DFT results

We ran Meep, on r²SCAN on Sc4AgCd3 (P4/mmm, tetragonal) and found that its extinction ratio of the wire grid at 248 nm is 32.1 dB and its wire-grid polarizer transmittance at 248 nm is 44 %. When double perovskite strontium ferromolybdate (I4/m, tetragonal) is calculated with Meep, on r²SCAN+U, the extinction ratio of the wire grid at 248 nm is 19.1 dB and the wire-grid polarizer transmittance at 248 nm is 50 %. When SrLaCuGaO5 (Cc, monoclinic) is calculated with Meep, on r²SCAN with the gap of HSE06, the extinction ratio of the wire grid at 248 nm is 5.0 dB and the wire-grid polarizer transmittance at 248 nm is 68 %. When Sr5Bi3O12 (P-1, triclinic) is calculated with Meep, on r²SCAN, the extinction ratio of the wire grid at 248 nm is 5.6 dB and the wire-grid polarizer transmittance at 248 nm is 75 %. When magnesium metavanadate (P-1, triclinic) is calculated with Meep, on r²SCAN+U with the gap of HSE06, the extinction ratio of the wire grid at 248 nm is 22.4 dB and the wire-grid polarizer transmittance at 248 nm is 47 %. We ran Meep, on r²SCAN on ScZrPb (P4/nmm, tetragonal) and found that its extinction ratio of the wire grid at 248 nm is 32.3 dB and its wire-grid polarizer transmittance at 248 nm is 45 %. We ran Meep, on r²SCAN on Cu4AgSn (F-43m, cubic) and found that its extinction ratio of the wire grid at 248 nm is 19.3 dB and its wire-grid polarizer transmittance at 248 nm is 43 %. When CuMg2IrO6 (R3, rhombohedral) is calculated with Meep, on r²SCAN with the gap of HSE06, the extinction ratio of the wire grid at 248 nm is 8.4 dB and the wire-grid polarizer transmittance at 248 nm is 49 %. We ran Meep, on r²SCAN with the gap of HSE06 on Mn4Nb2O9 (P-3c1, trigonal) and found that its extinction ratio of the wire grid at 248 nm is 9.9 dB and its wire-grid polarizer transmittance at 248 nm is 64 %. When Fe3Co (P4/mmm, tetragonal) is calculated with Meep, on r²SCAN, the extinction ratio of the wire grid at 248 nm is 21.7 dB and the wire-grid polarizer transmittance at 248 nm is 51 %. We ran Meep, on r²SCAN+U with the gap of HSE06 on double perovskite La2NiTiO6 and found that its extinction ratio of the wire grid at 248 nm is 9.1 dB and its wire-grid polarizer transmittance at 248 nm is 71 %. When Y5SiS4 (I4/m, tetragonal) is calculated with Meep, on r²SCAN, the extinction ratio of the wire grid at 248 nm is 22.3 dB and the wire-grid polarizer transmittance at 248 nm is 50 %. When Zr8O3N2 (R-3m) is calculated with Meep, on r²SCAN, the extinction ratio of the wire grid at 248 nm is 27.0 dB and the wire-grid polarizer transmittance at 248 nm is 44 %. When ordered Ge0.75Si0.25Te (R3m, rhombohedral) is calculated with Meep, on r²SCAN+rVV10 with the gap of HSE06, the extinction ratio of the wire grid at 248 nm is 18.5 dB and the wire-grid polarizer transmittance at 248 nm is 48 %. We ran Meep, on r²SCAN on Ca2Zn17 (R-3m) and found that its extinction ratio of the wire grid at 248 nm is 18.2 dB and its wire-grid polarizer transmittance at 248 nm is 51 %. When bcc iron is calculated with Meep, on r²SCAN, the extinction ratio of the wire grid at 248 nm is 21.2 dB and the wire-grid polarizer transmittance at 248 nm is 51 %. We ran Meep, on r²SCAN+U with the gap of HSE06 on francisite-type YCu3O2(SeO3)2Cl and found that its extinction ratio of the wire grid at 248 nm is 7.0 dB and its wire-grid polarizer transmittance at 248 nm is 75 %. When inverse spinel nickel ferrite (Imma, orthorhombic) (gap: G0W0, wavelength: 248, period: 100, width: 30, height: 150) is calculated with Meep, on r²SCAN+U with the gap of VASP's G0W0@r²SCAN, the extinction ratio of the wire grid at 248 nm is 21.9 dB and the wire-grid polarizer transmittance at 248 nm is 47 %. We ran Meep, on r²SCAN with the gap of HSE06 on Rb3Ag3Bi2 (R-3m) and found that its extinction ratio of the wire grid at 248 nm is 16.4 dB and its wire-grid polarizer transmittance at 248 nm is 40 %. When antiperovskite Ba3SnO is calculated with Meep, on r²SCAN+rVV10, the extinction ratio of the wire grid at 248 nm is 17.5 dB and the wire-grid polarizer transmittance at 248 nm is 42 %. We ran Meep, on r²SCAN+U with the gap of VASP's G0W0@r²SCAN on delafossite AgFeO2 (R-3m) (gap: G0W0, wavelength: 248, period: 100, width: 30, height: 150) and found that its extinction ratio of the wire grid at 248 nm is 35.5 dB and its wire-grid polarizer transmittance at 248 nm is 43 %. We ran Meep, on r²SCAN on Y3Rh2Si3 (Cmcm, orthorhombic) and found that its extinction ratio of the wire grid at 248 nm is 29.2 dB and its wire-grid polarizer transmittance at 248 nm is 44 %. We ran Meep, on r²SCAN+D4 on moncheite (platinum ditelluride) and found that its extinction ratio of the wire grid at 248 nm is 22.6 dB and its wire-grid polarizer transmittance at 248 nm is 44 %. We ran Meep, on r²SCAN+U with the gap of HSE06 on Gd2TiO5 (Pnma) and found that its extinction ratio of the wire grid at 248 nm is 0.2 dB and its wire-grid polarizer transmittance at 248 nm is 99 %. We ran Meep, on r²SCAN with the gap of HSE06 on bixbyite In2O3 (Ia-3) and found that its extinction ratio of the wire grid at 248 nm is 7.2 dB and its wire-grid polarizer transmittance at 248 nm is 73 %. When KAu4Ga4 (P42/nmc, tetragonal) is calculated with Meep, on r²SCAN, the extinction ratio of the wire grid at 248 nm is 14.7 dB and the wire-grid polarizer transmittance at 248 nm is 39 %. We ran Meep, on r²SCAN+U with the gap of HSE06 on Cu6Mn9O20 (P-1) (gap: HSE06, wavelength: 248, period: 100, width: 30, height: 150) and found that its extinction ratio of the wire grid at 248 nm is 28.5 dB and its wire-grid polarizer transmittance at 248 nm is 46 %. When Zn2VO4 (P4122, tetragonal) is calculated with Meep, on r²SCAN with the gap of HSE06, the extinction ratio of the wire grid at 248 nm is 12.5 dB and the wire-grid polarizer transmittance at 248 nm is 65 %. We ran Meep, on r²SCAN on Fe5GeB2 (I4/mcm, tetragonal) and found that its extinction ratio of the wire grid at 248 nm is 31.2 dB and its wire-grid polarizer transmittance at 248 nm is 44 %. When Ho6PuO12 (R-3, rhombohedral) is calculated with Meep, on r²SCAN with the gap of HSE06, the extinction ratio of the wire grid at 248 nm is 7.1 dB and the wire-grid polarizer transmittance at 248 nm is 75 %. We ran Meep, on r²SCAN on ScZrOs2 (Fm-3m, cubic) and found that its extinction ratio of the wire grid at 248 nm is 33.0 dB and its wire-grid polarizer transmittance at 248 nm is 53 %. When B20 FeGe (P213) is calculated with Meep, on r²SCAN, the extinction ratio of the wire grid at 248 nm is 35.6 dB and the wire-grid polarizer transmittance at 248 nm is 46 %.